First-principles data

| Formula | Symmetry | Case | Theory | Remark | Result |
|---|---|---|---|---|---|
| Cu | Fm-3m | pair of substitutional zirconium (replacing copper) and interstitial oxygen atoms, 108-atom host supercell | r2SCAN | - | distance between the zirconium and oxygen atoms in the most energetically favorable arrangement found 1.97 Å |
| reaction Ru(C6H6)* + O* → Ru* + cyclo[CH(O)CHCHCHCHCH]* on Ru(10-11) | - | - | rev-vdW-DF2 | this method missed its lab check; the saddle is only one stage's, and another may be higher; DFT didn't follow the whole path | reaction barrier referenced to the separately adsorbed reactants 2.28 eV |
| InGaZnO4 (amorphous, quench rate = 3 K/ps) | - | O atom (bonded to 2 Ga and 2 Zn; 3.24 Å from the defect) at interstitial H (charge -1; as a hydroxyl; nearest metals Ga at 2.6 Å, Ga at 2.6 Å, Zn at 3.1 Å, Zn at 3.1 Å and Zn at 3.2 Å) | r2SCAN | such values missed their lab check; a learned potential made the glass; metals trap two of the electrons, and in HSE06 such forms are almost never as stable as charge +1; includes a lasting rearrangement of the glass | C_Q (e²qQ/h) of ¹⁷O -3.19 MHz; ηQ 0.15 |
| added Ir atom in a-SiO2 | - | energetically preferred site of each cell, arithmetic mean over cells | r2SCAN | not checked against measurements; a learned potential made the glass | (2+/+) charge transition level above the VBM 1.16 eV; (+/0) charge transition level above the VBM 2.39 eV; (0/-) charge transition level above the VBM 4.29 eV |
| the reaction CH3CH2CH2CH2* → CH3CH2CHCH2* + H* on Ir(211) | - | - | r2SCAN+rVV10//rev-vdW-DF2 | not checked against measurements | reaction energy for separately adsorbed reactants and products -0.88 eV |
| the gas-phase dissociative electron attachment e⁻ + SbMe2(NHMe) → SbMe(NHMe) + CH3⁻ | - | - | B2GP-PLYP-D3(BJ)//ωB97X-D3(BJ) | not checked against measurements | thermochemical reaction threshold ΔE(0 K) 2.42 eV |
| calcium- and silicon-codoped wurtzite AlN, with 16.7% and 16.7% of cation sites occupied, respectively | - | no applied stress, one SQS realization with cell contents Al32Ca8Si8N48, uniformly poled (one domain) | HSE06 | the same calculation in r2SCAN+rVV10 missed its lab check; functionals disagree widely | piezo coefficient d33 4.5 pm/V; thin-film piezoelectric coefficient d33,f along c, substrate-clamped 2.77 pm/V |
| amorphous SiO2 with 4.1 OH per 100 Å² of surface | - | reaction O-H* + Ru(dmpd)2 → O-Ru(dmpd)* + Hdmpd (Ru(dmpd)2 = bis(2,4-dimethylpentadienyl)ruthenium), 1.45 nm² supercell, gas pressure 10 Pa | transition-state theory on ωB97M-V//r2SCAN+rVV10 | r2SCAN+rVV10 missed its lab check on sticking probabilities; a higher saddle may lie on the way; a lower path may exist; one patch of a glass that a learned potential made; the saddle may be that of another motion; the slab has a lower form | common logarithm of the net per-site reaction rate in s⁻¹ at 150 °C, competition from other reactions ignored -6.1; common logarithm of the net per-site reaction rate in s⁻¹ at 250 °C, competition from other reactions ignored -3.8; common logarithm of the net per-site reaction rate in s⁻¹ at 350 °C, competition from other reactions ignored -3.4; common logarithm of the net per-site reaction rate in s⁻¹ at 450 °C, competition from other reactions ignored -3.1 |